First-principles data

Calculations on a slab model of the tetragonal Hf0.5Zr0.5O2 (110) surface (P42/nmc, free-standing, 6 cation layers) (indexed on a 3.6 × 3.6 × 5.2 Å cell, Hf and Zr in alternate planes, at +1.5% biaxial strain, bare, held to its symmetry) with r²SCAN+rVV10 (remark: not checked against measurements) yield a bulk stress σ_xx at the same strain (x along the 5.14 Å in-plane cell edge, tension positive) of 7.26 GPa, a normal stress in the film plane at 90° to the 5.14 Å cell edge for bulk material under identical strain (compression negative) of 4.95 GPa and an unsigned in-plane shear stress of the strain-matched bulk in the direction of the 5.14 Å cell edge of 0.00 GPa.
With r²SCAN+rVV10, we obtain for an unsupported (001) nanosheet comprising 6 cationic layers of orthorhombic Pca21-ZrO2 (polar axis c, at +1.5% biaxial strain, bare, faces named by its polarization as cut) (remark: not checked against measurements) a bulk stress σ_xx at the same strain (x along the 5.14 Å in-plane cell edge, tension positive) of 6.47 GPa, a normal stress in the film plane at 90° to the 5.14 Å cell edge for bulk material under identical strain (compression negative) of 6.05 GPa and an unsigned in-plane shear stress of the strain-matched bulk in the direction of the 5.14 Å cell edge of 0.02 GPa.